First-principles data

The (001) surface of γ-CuTi (17.5 Å film) was studied in PBEsol, where its DOS near E_F (about ±0.2 eV) equals 0.943 states/eV per atom.

Within PET-OMat-S (machine-learned potential), the (110) surface of fct iron platinum (9.5 Å film) is found to have an E_surf of 2.22 J m⁻².

Within PBEsol, Ag replacing Pd (Ag_Pd) in monoclinic Al3Pd2 [C2/m, No. 12] (under -1.5% of biaxial strain in the (11-20) plane, 1 in 12) is found to have a DOS near E_F (about ±0.4 eV) of 0.242 states/eV per atom.

Within PET-MAD-S 1.6 (machine-learned potential), the (11-20) surface of rhombohedral Zn2HgCd2S5 [R3m, No. 160] (8.0 Å film) is found to have an E_surf of 0.35 J m⁻².

omega-zirconium [P6/mmm, No. 191] was studied in PBEsol+SOC, where its DOS near E_F (about ±0.2 eV) equals 1.018 states/eV per atom and its mean Fermi velocity ⟨v_F⟩ equals 3.213 10⁵ m/s.

The (100) surface of orthorhombic TiZrSi2 [Pmn21, No. 31] (5.6 Å film) was studied in LDA, where its DOS near E_F (about ±0.2 eV) equals 0.557 states/eV per atom.

Within PBEsol, I replacing Te (I_Te) (next to 3 Ge) in a sheet of GeSb2SeTe3 (1 in 12) is found to have a lattice parameter along the a axis of 4.170 Å, a vertical distance between the top and bottom atoms of 10.60 Å, a doped-site bond distance d_avg, averaged over the 3 nearest neighbours of 2.971 Å and an areal strain based on area per atom of 1.629 %.

trigonal Sn2TiHfO8 [P3m1, No. 156] was studied in MACE-MPA-0 (machine-learned potential) (remark: doubtful: the cell and its end members may not have kept one structure), where its mixing energy relative to HfTi3O8 and HfSn3O8 in the P3m1 structure equals -31.47 meV per atom.

Within PBEsol, monoclinic AlGaY3N5 [Cm, No. 8] is found to have a lattice parameter along the a axis of 10.62 Å, a lattice constant b of 3.225 Å, a cell parameter along the c axis of 8.043 Å, a ρ_calc of 5.816 g cm⁻³, a nearest-neighbor distance averaged over all atoms of 2.142 Å and an angle between the a and c axes of the conventional cell of 116.0 degrees.

The (010) surface of orthorhombic NbTaSb2 [Imm2, No. 44] (11.1 Å film) was studied in r2SCAN, where its WF equals 4.59 eV.

Within MACE-MPA-0 (machine-learned potential), cubic Mg4Li4As3P [P-43m, No. 215] is found to have an enthalpy of formation of -0.74 eV atom⁻¹.

KLiBiNbO6 [R3] was studied in PBE (remark: doubtful: the cell and its end members may not have kept one structure), where its mixing energy relative to Li2BiNbO6 and K2BiNbO6 in the R3 structure equals 59.70 meV per atom.

orthorhombic AlIn4P5 [Imm2, No. 44] was studied in PBE+D3 (remark: doubtful: it includes the strain energy of another functional's geometry), where its enthalpy of formation equals -0.32 eV atom⁻¹.

A neutral missing Al atom (v_Al) (site 5 of 5) in monoclinic Al5GaN6 [Cm, No. 8] (36-atom cell) was studied in LDA (remark: doubtful), where its total spin moment m_s of the cell equals 3.001 μB.

Within HSE06@PBE, an isolated sheet of trigonal Mg2H2O3 [P-3m1, No. 164] (2 layers) is found to have a calculated energy band gap of 4.31 eV.

The (001) surface of monoclinic Mo6W [C2/m, No. 12] (10.4 Å film) was studied in PBE, where its WF equals 3.82 eV.

Within PBEsol, the (10-10) surface of hexagonal cobalt aluminide [P63/mmc, No. 194] (9.3 Å film) (remark: doubtful: the cells may differ in a second way, such as a distortion that only some of them made, so their differences needn't come from the stated change) is found to have a net magnetization of 0.24 Bohr magnetons per atom.

Within PBE+D3(BJ), In substituting for Nb (site 1 of 4) in NbSSe [P3m1] (25% In) is found to have a lattice parameter along the a axis of 3.411 Å, a cell parameter along the c axis of 24.20 Å, a doped-site bond distance d_avg, averaged over the 6 nearest neighbours of 2.657 Å and a per-atom volume change ΔV/V_0 of 4.577 %.

Within r2SCAN+rVV10, the (010) surface of monoclinic Ga5AsSb4 [Cm, No. 8] (6.4 Å film) is found to have a WF of 4.80 eV.

monoclinic GaCuSSe [Cc, No. 9] was studied in SevenNet-l3i5 (machine-learned potential), where its G_VRH equals 25.59 GPa, its Young's modulus E in the Hill approximation equals 68.06 GPa, its Poisson's ratio (Voigt–Reuss–Hill average) equals 0.330, its longitudinal sound speed in the polycrystalline material equals 4.546 km s⁻¹, its transverse elastic wave velocity in the polycrystal equals 2.291 km s⁻¹ and its θ_D from the mean sound velocity equals 278.1 K.

The (010) surface of monoclinic GaAl2In3P3As3 [Cm, No. 8] (12.3 Å film) was studied in PBE0@PBE, where its CBM depth below vacuum equals 3.53 eV.

Within PBEsol, a neutral P vacancy in AlB3P2Sb2 [Cmm2] (32-atom cell, from the pure elements) is found to have a defect formation enthalpy ΔH_f of 0.45 eV.

The (100) surface of tetragonal CoVB2 [I-4m2, No. 119] (4.4 Å film) was studied in r2SCAN, where its E_surf equals 3.91 J m⁻².

Within PBEsol, the (110) surface of CsCl-type cesium bromide [Pm-3m, No. 221] (9.0 Å film) is found to have a calculated minimum direct band gap of 3.885 eV. As measured, bulk CsBr (CsCl type, Pm-3m) has a band gap of 7.3 eV (mostly low-temperature values).